Calculated properties

When a homonuclear pair of neutral rhodium atoms in isolation (lowest state found, impact parameter b = 0, vs. E$_{cm}$) is calculated with scalar-relativistic CCSD(T) (remark: not checked against measurements), the classical turning point at 1 eV is 1.758 angstrom, the classical turning point at 3 eV is 1.688 angstrom, the classical turning point at 10 eV is 1.552 angstrom, the classical turning point at 30 eV is 1.368 angstrom, the classical turning point at 100 eV is 1.130 angstrom and the classical turning point at 300 eV is 0.913 angstrom.
When an isolated pair of neutral B and Ca atoms (lowest electronic state found, head-on collision, by centre-of-mass energy) is calculated with scalar-relativistic PBE0 (remark: not checked against measurements), the classical turning point at 1000 eV is 0.302 angstrom and the classical turning point at 3000 eV is 0.1757 angstrom.
When a single gas-phase pair of neutral S and Sc atoms (lowest state found, impact parameter b = 0, vs. E$_{cm}$) is calculated with scalar-relativistic LDA (remark: not checked against measurements), the classical turning point at 1000 eV is 0.4518 angstrom and the classical turning point at 3000 eV is 0.2944 angstrom.
When an isolated pair of neutral Na and Ag atoms (lowest electronic state found, head-on collision, by centre-of-mass energy) is calculated with scalar-relativistic CCSD(T) (remark: not checked against measurements), the classical turning point at 1000 eV is 0.502 angstrom and the classical turning point at 3000 eV is 0.3324 angstrom.
We ran scalar-relativistic CCSD(T) on a single gas-phase pair of neutral Fe and Hg atoms (lowest state found, impact parameter b = 0, vs. E$_{cm}$) (remark: not checked against measurements; less sure, as one determinant describes the pair poorly) and found that its classical turning point at 1 eV is 2.313 angstrom, its classical turning point at 3 eV is 2.020 angstrom, its classical turning point at 10 eV is 1.714 angstrom, its classical turning point at 30 eV is 1.438 angstrom and its classical turning point at 100 eV is 1.131 angstrom.
When a single gas-phase pair of neutral Ne and Zr atoms (lowest state found, impact parameter b = 0, vs. E$_{cm}$) is calculated with scalar-relativistic PBE0 (remark: not checked against measurements), the classical turning point at 1000 eV is 0.4672 angstrom and the classical turning point at 3000 eV is 0.3051 angstrom.
We ran scalar-relativistic r2SCAN on a single gas-phase pair of neutral O and Kr atoms (lowest state found, impact parameter b = 0, vs. E$_{cm}$) (remark: not checked against measurements) and found that its classical turning point at 1000 eV is 0.4199 angstrom and its classical turning point at 3000 eV is 0.2716 angstrom.
We ran scalar-relativistic PBE0 on a single gas-phase pair of neutral N and Lu atoms (lowest state found, impact parameter b = 0, vs. E$_{cm}$) (remark: not checked against measurements) and found that its classical turning point at 1 eV is 1.411 angstrom, its classical turning point at 3 eV is 1.352 angstrom, its classical turning point at 10 eV is 1.222 angstrom, its classical turning point at 30 eV is 1.051 angstrom, its classical turning point at 100 eV is 0.844 angstrom and its classical turning point at 300 eV is 0.653 angstrom.
We ran scalar-relativistic r2SCAN on an isolated pair of neutral Se and Sb atoms (lowest electronic state found, head-on collision, by centre-of-mass energy) (remark: not checked against measurements) and found that its classical turning point at 1 eV is 1.874 angstrom, its classical turning point at 3 eV is 1.806 angstrom, its classical turning point at 10 eV is 1.654 angstrom, its classical turning point at 30 eV is 1.442 angstrom, its classical turning point at 100 eV is 1.159 angstrom and its classical turning point at 300 eV is 0.913 angstrom.
When an isolated pair of neutral Cu and Ga atoms (lowest electronic state found, head-on collision, by centre-of-mass energy) is calculated with scalar-relativistic Hartree-Fock (remark: not checked against measurements), the classical turning point at 1 eV is 1.987 angstrom, the classical turning point at 3 eV is 1.762 angstrom, the classical turning point at 10 eV is 1.491 angstrom, the classical turning point at 30 eV is 1.247 angstrom, the classical turning point at 100 eV is 0.998 angstrom and the classical turning point at 300 eV is 0.778 angstrom.
When a single gas-phase pair of neutral Cr and Tl atoms (lowest state found, impact parameter b = 0, vs. E$_{cm}$) is calculated with scalar-relativistic CCSD(T) (remark: not checked against measurements; lacks spin-orbit coupling, which matters here; less sure, as one determinant describes the pair poorly), the classical turning point at 30 eV is 1.456 angstrom.
When an isolated pair of neutral Se and Lu atoms (lowest electronic state found, head-on collision, by centre-of-mass energy) is calculated with scalar-relativistic Hartree-Fock (remark: not checked against measurements), the classical turning point at 1 eV is 1.931 angstrom, the classical turning point at 3 eV is 1.856 angstrom, the classical turning point at 10 eV is 1.687 angstrom, the classical turning point at 30 eV is 1.448 angstrom, the classical turning point at 100 eV is 1.151 angstrom and the classical turning point at 300 eV is 0.903 angstrom.
When a single gas-phase pair of neutral Mn and Nb atoms (lowest state found, impact parameter b = 0, vs. E$_{cm}$) is calculated with scalar-relativistic ωB97M-V (remark: not checked against measurements), the classical turning point at 1 eV is 1.636 angstrom, the classical turning point at 3 eV is 1.526 angstrom, the classical turning point at 10 eV is 1.368 angstrom, the classical turning point at 30 eV is 1.200 angstrom, the classical turning point at 100 eV is 0.988 angstrom and the classical turning point at 300 eV is 0.794 angstrom.
We ran scalar-relativistic Hartree-Fock on a single gas-phase pair of neutral Co and Ta atoms (lowest state found, impact parameter b = 0, vs. E$_{cm}$) (remark: not checked against measurements; lacks spin-orbit coupling, which matters here) and found that its classical turning point at 3 eV is 1.975 angstrom, its classical turning point at 10 eV is 1.618 angstrom, its classical turning point at 30 eV is 1.311 angstrom and its classical turning point at 100 eV is 1.054 angstrom.
When an isolated pair of neutral Mn and Sr atoms (lowest electronic state found, head-on collision, by centre-of-mass energy) is calculated with scalar-relativistic ωB97M-V (remark: not checked against measurements), the classical turning point at 1 eV is 2.831 angstrom, the classical turning point at 3 eV is 2.087 angstrom, the classical turning point at 10 eV is 1.583 angstrom, the classical turning point at 30 eV is 1.302 angstrom, the classical turning point at 100 eV is 1.029 angstrom and the classical turning point at 300 eV is 0.805 angstrom.
We ran scalar-relativistic PBE0 on an isolated pair of neutral Co and Cu atoms (lowest electronic state found, head-on collision, by centre-of-mass energy) (remark: not checked against measurements) and found that its classical turning point at 1 eV is 1.729 angstrom, its classical turning point at 3 eV is 1.618 angstrom, its classical turning point at 10 eV is 1.424 angstrom, its classical turning point at 30 eV is 1.199 angstrom, its classical turning point at 100 eV is 0.954 angstrom and its classical turning point at 300 eV is 0.735 angstrom.